Computed values

β-Si3N4(0001) with 6.0 NH2 and 6.0 NH per nm², band of the N-H stretch of hydrogen-bonded NH2 bonded to Hf and Si (one mode per cell) at the reacting site after the step N-HfCl3* + NH3 → N-HfCl2(NH2)* + HCl (earlier: HfCl4 binds at N-H and loses Cl as HCl), 1.5 nm² cell; DFT (PBEsol) (remark: such values missed their lab check in r2SCAN+rVV10; the product may have lower forms); harmonic wavenumber: 3005 cm⁻¹
elemental silicon-I, nitrogen–bismuth defect pair (N_i–Bi_Si), charge 0, Cs symmetry, local vibrational mode: the 2nd highest of 3; HSE06 at r²SCAN's lattice; harmonic frequency calculated in the 64-atom host supercell with one k-point: 700 cm⁻¹
hydroxylated monoclinic HfO2(001) (bridging OH density 7.6 nm⁻²), band of the bend of OH bonded to two Hf (the 2nd highest in wavenumber of 3 such; one mode per cell) at the reacting site before the step O-H* + SiMe3(NMe2) → O-SiMe3* + HNMe2, 1.1 nm² surface cell; rev-vdW-DF2 (remark: such values missed their lab check in r2SCAN+rVV10); harmonic wavenumber: 689 cm⁻¹
alpha-quartz silicon(IV) oxide in P3_221, no. 154, hydrogen–vacancy defect pair (H_i–Va_Si), charge -3, C1 symmetry, local vibrational mode: the highest of 3, mainly a stretch of O-H; RPBE at r²SCAN's lattice (remark: may depend on the cell's size and k-points; rough, as the stretch pulls hard on its neighbours); harmonic wavenumber: 2181 cm⁻¹